Computed values

r2SCAN shifted to the HSE06 gap predicts that Li2TaNbS4 [P-6m2] has a long-wavelength limit of the optical refractive index n∞ of 3.32, an ε∞ of 11.0, a n(589 nm) of 4.57, a long-wavelength birefringence of 0.757, a birefringence (λ = 589 nm) of 2.031 and a direct optical absorption onset E_onset at 1 μm⁻¹ of 1.84 eV.
r2SCAN+rVV10 shifted to the HSE06 gap predicts that HgGeS₃ [P-1] has a long-wavelength limit of the optical refractive index n∞ of 2.47, an ε∞ of 6.10, a n(589 nm) of 2.62, a long-wavelength birefringence of 0.306, a birefringence (λ = 589 nm) of 0.341 and a νd of 12.
r2SCAN shifted to the HSE06 gap gives K2Na2ThO4 [C2/m] a long-wavelength limit of the optical refractive index n∞ of 1.70, an ε∞ of 2.90, a n(589 nm) of 1.74, a long-wavelength birefringence of 0.075, a birefringence (λ = 589 nm) of 0.093 and a νd of 25.
r2SCAN shifted to the HSE06 gap gives magnesium plutonium osmium oxide (Mg₂PuOsO₈) [Cmmm] a long-wavelength limit of the optical refractive index n∞ of 2.56, an ε∞ of 6.55, a n(589 nm) of 2.88, a long-wavelength birefringence of 0.543, a birefringence (λ = 589 nm) of 0.925 and a direct optical absorption onset E_onset at 1 μm⁻¹ of 1.60 eV.
r2SCAN+rVV10 shifted to the HSE06 gap predicts that potassium thallium gallium chloride (KTl₂GaCl₆) [P-3m1] has a long-wavelength limit of the optical refractive index n∞ of 1.77, an ε∞ of 3.15, a n(589 nm) of 1.81, a long-wavelength birefringence of 0.024, a birefringence (λ = 589 nm) of 0.029 and a νd of 31.
r2SCAN shifted to the HSE06 gap+SOC predicts that LaGaPo2 [R-3m] has a long-wavelength limit of the optical refractive index n∞ of 3.65, an ε∞ of 13.3, a n(589 nm) of 4.90, a long-wavelength birefringence of 0.111, a birefringence (λ = 589 nm) of 0.069 and a direct optical absorption onset E_onset at 1 μm⁻¹ of 1.28 eV.
r2SCAN+U shifted to the HSE06 gap gives AlFeTeO₆ [P-31c] a long-wavelength limit of the optical refractive index n∞ of 2.02, an ε∞ of 4.10, a n(589 nm) of 2.09, a long-wavelength birefringence of 0.023, a birefringence (λ = 589 nm) of 0.008 and a νd of 19.
r2SCAN shifted to the HSE06 gap predicts that LiTaO3 [R-3c] has a long-wavelength limit of the optical refractive index n∞ of 2.11, an ε∞ of 4.47, a n(589 nm) of 2.17, a long-wavelength birefringence of 0.045, a birefringence (λ = 589 nm) of 0.053 and a νd of 27. Experimentally, LiTaO3 (R3c) has a refractive index of 2.18 (at 633 nm, zero field), an electronic permittivity of 4.73 (single crystal, at 500 nm, in the basal plane, square of index near 500 nm, not long-wavelength limit) and a size of the birefringence of 0.002 (stoichiometric, negative sign).
r2SCAN+rVV10 shifted to the HSE06 gap predicts that lithium yttrium bromide (Li₃YBr₆) [C2] has a long-wavelength limit of the optical refractive index n∞ of 1.84, an ε∞ of 3.40, a n(589 nm) of 1.88, a long-wavelength birefringence of 0.017, a birefringence (λ = 589 nm) of 0.018 and a νd of 33.
r2SCAN shifted to the HSE06 gap predicts that Ba2Gd2Si4O13 [C2/c] has a long-wavelength limit of the optical refractive index n∞ of 1.73, an ε∞ of 2.98, a n(589 nm) of 1.74, a long-wavelength birefringence of 0.022, a birefringence (λ = 589 nm) of 0.023 and a νd of 69.
r2SCAN+rVV10 shifted to the HSE06 gap gives cesium sodium copper chloride (CsNa₂CuCl₄) [Cmcm] a long-wavelength limit of the optical refractive index n∞ of 1.67, an ε∞ of 2.80, a n(589 nm) of 1.69, a long-wavelength birefringence of 0.021, a birefringence (λ = 589 nm) of 0.026 and a νd of 43.
r2SCAN+rVV10 shifted to the HSE06 gap gives cesium mercury bromide (Cs₆HgBr₅) [C2/m] a long-wavelength limit of the optical refractive index n∞ of 1.88, an ε∞ of 3.53, a n(589 nm) of 1.72, a long-wavelength birefringence of 0.243, a birefringence (λ = 589 nm) of 0.159 and a direct optical absorption onset E_onset at 1 μm⁻¹ of 0.67 eV.
r2SCAN shifted to the HSE06 gap gives Ga-1212 (GaCu₂YSr₂O₇) a long-wavelength limit of the optical refractive index n∞ of 2.11, an ε∞ of 4.43, a n(589 nm) of 2.23, a long-wavelength birefringence of 0.313, a birefringence (λ = 589 nm) of 0.437 and a νd of 10.
r2SCAN shifted to the HSE06 gap predicts that potassium hexafluorotechnetate(IV) (K₂TcF₆) [P-3m1] has a long-wavelength limit of the optical refractive index n∞ of 1.54, an ε∞ of 2.37, a n(589 nm) of 1.55, a long-wavelength birefringence of 0.027, a birefringence (λ = 589 nm) of 0.028 and a νd of 60.
r2SCAN+rVV10 shifted to the HSE06 gap gives CaGe2Br6 [C2/m] a long-wavelength limit of the optical refractive index n∞ of 2.21, an ε∞ of 4.91, a n(589 nm) of 2.33, a long-wavelength birefringence of 0.090, a birefringence (λ = 589 nm) of 0.109 and a νd of 14.
r2SCAN shifted to the HSE06 gap gives Sc₂OSe₂ [Ibam] a long-wavelength limit of the optical refractive index n∞ of 2.90, an ε∞ of 8.42, a n(589 nm) of 3.34, a long-wavelength birefringence of 0.341, a birefringence (λ = 589 nm) of 0.662 and a direct optical absorption onset E_onset at 1 μm⁻¹ of 1.89 eV.